[PBEsol] AlV3O6 (R3) (remark: not the ground state): formation energy per atom = -2.46 eV atom⁻¹